Computed values

formula & symmetry & case & method & remark & result \\
\hline
monoclinic ZrO2 & P21/c & N on O's site next to Nb on Zr's site, charge -1, spin 1/2, on the O site with 4 Zr at a mean 2.21 Å, about C1 symmetry, nucleus: Nb with 6 O at 2.03 to 2.28 Å and 1 N at 2.04 Å, part of the defect and with the most spin & r2SCAN on HSE06 geometries & not checked against measurements & quadrupole coupling eQVzz/h of ⁹³Nb 81.9 MHz \\
reaction SiH3CH3* → SiH2CH3* + H* on Co/Si-terminated CoSi(100) precovered with 1.9 (EtCp) per nm² & - & 1.56 nm² cell & rev-vdW-DF2 & this method missed its lab check on clean surfaces' barriers & reverse activation barrier from the separately adsorbed products 0.49 eV; energy of the transition state relative to the gas-phase reactant -1.01 eV \\
tetragonal P42/nmc ZrO2 with La and Mo substituting 12.5% and 6.25% of the cations, respectively & - & stress-free, one quasi-random Zr26La4Mo2O64 cell & HSE06 & the same calculation in r2SCAN+rVV10 missed its lab check; the tetragonal cell is distorted, and is tetragonal only on average & mean static permittivity (at fixed strain) 34.3; lowest principal static permittivity (at fixed strain) 22.5; middle principal static permittivity (at fixed strain) 38.0; highest principal static permittivity (at fixed strain) 42.4 \\
N2H4* → 2 NH2* step on Mo(110) bearing an adlayer of 7.1 CO/nm² & - & 1.12 nm² cell & RPBE//rev-vdW-DF2 & - & activation barrier from the adsorbed reactant 0.48 eV; reverse activation barrier from the separately adsorbed products 2.73 eV; energy of the transition state less that on the clean surface, both relative to the gas 0.02 eV \\
Mo2N & I4_1/amd & rhenium-for-molybdenum substitution & r2SCAN & - & Bader charge of Re 0.35 e; magnetic moment of Re 0 μB; relaxation volume 0.1 Å³; shortest Re-N distance 2.06 Å; shortest Re-Mo distance 2.65 Å \\
polar Pca2₁ phase of HfO2 with 6.25 cat.% Sr and 6.25 cat.% Mo & - & stress-free, one quasi-random Hf28Sr2Mo2O64 cell, uniform polarization reversal with oxygen crossing the cation planes, through Pbcm & LDA & the same calculation in r2SCAN+rVV10 missed its lab check; real films switch at far lower fields & intrinsic coercive field from the path's steepest slope (forward) 17.7 MV/cm; intrinsic coercive field from the path's steepest slope (backward) 17.5 MV/cm \\
loss of one N atom from adsorbed CH2N to the Co/Si-terminated CoSi2(110) surface, leaving CH2* and N* & - & - & RPBE//rev-vdW-DF2 & not checked against measurements & reaction energy (each species adsorbed separately) -0.02 eV \\
gas-phase protolysis Ti(N(CH3)2)4 + CH3CH(CH3)OH → Ti(CH3CH(CH3)O)(N(CH3)2)3 + HN(CH3)2 & - & - & ωB97X-D3(BJ) & - & activation entropy at 298 K and 1 bar (from separated reactants, singlet path) -210.2 J/(mol K); zero-point contribution to the activation enthalpy (from separated reactants, singlet path) -0.5 kJ/mol \\
alpha-quartz SiO2 & - & rhenium-for-silicon substitution, charge 0, spin 1/2, about C2 symmetry, nucleus: Si with 4 O at 1.61 to 1.62 Å, 3.11 Å from the atom with the most spin, mean of 2 alike & HSE06 & the isotropic part lacks core polarization & principal ²⁹Si hyperfine value (smallest in size) -18.9 MHz; principal ²⁹Si hyperfine value (middle in size) -19.2 MHz; principal ²⁹Si hyperfine value (largest in size) -24.4 MHz \\
substitutional defect (CH2)_N in an unsupported h-BN monolayer & - & - & rev-vdW-DF2 & the same atoms are lower as another defect; not checked against measurements & formation energy when neutral (from graphite, H2 gas and N2 gas) 4.72 eV \\
amorphous mixed oxide of indium, gallium and zinc in the atomic proportions 1:1:2 & - & O atom (neighbours Ga at 1.88 Å (which has 5 O), In at 2.04 Å (5 O), In at 2.18 Å (4 O); 3.87 Å from the defect) at an O vacancy with one H 3.1 Å away (charge -1; as H on metal; the missing O was bonded to 1 In, 1 Ga and 2 Zn; the metals nearest to the vacant site are In at 1.7 Å, In at 2.1 Å, Zn at 2.2 Å, Ga at 2.7 Å and Zn at 3.2 Å) & LAK ΔSCF on r2SCAN geometries & not checked against measurements; a learned potential made the glass; metals trap two of the electrons, and in HSE06 such forms are almost never as stable as charge +1; includes a lasting rearrangement of the glass; without the cell's charged background, about 0.2 eV higher per unit of positive charge & core-level O 1s binding-energy shift (relative to its element's mean in the defect-free film) -0.45 eV \\
vacant O site near the interface of orthorhombic-phase Hf0.5Zr0.5O2(100) on amorphous Al2O3 & - & 4.2 Å into the amorphous Al2O3 from interface 1, at a site bonded to 3 Al & HSE06 & one site in one model & net spin moment (charge state +1) 1 μB; shortest distance across the vacancy, Al-Al (charge state +1) 3.52 Å; largest Hirshfeld spin of one atom, on Al (charge state +1) 0.46 μB \\
BAs & F-43m & In on B's site at the B core of the 30° Shockley partial, Burgers vector 1/6⟨112⟩, line along ⟨110⟩, glide plane (111), core structure: glide set, with its core atoms paired along the line, one defect per 13.5 Å of line & r2SCAN & this method missed its lab check in Si & binding energy to the dislocation (positive if they attract, Fermi level 0.11 eV above the valence band) 1.13 eV; binding energy to the dislocation (positive if they attract, Fermi level 0.7 eV above the valence band) 1.13 eV \\
CuSbP2S6 monolayer, CuInP2S6 structure type & - & uniform polarization reversal at fixed lattice & PBEsol & not checked against measurements & switching barrier 143.19 meV per 10-atom cell \\
the gas-phase dissociative electron attachment e⁻ + SeMe(NiPr2) → Se(NiPr2) + CH3⁻ & - & - & ωB97M-V//ωB97X-D3(BJ) & not checked against measurements & thermochemical threshold energy at 0 K 2.08 eV \\
F adsorbed on Si-terminated ZrSi2(021) & - & axes c < a < b, the most weakly bound atom of an adsorbed layer of 9.8 F atoms/nm² (6 per cell), with the others left on the surface, most stable site & rev-vdW-DF2 & - & largest displacement of a host atom (in the cell, from all its F atoms together) 0.62 Å; strain energy of the host lattice (in the cell, from all its F atoms together) 2.37 eV \\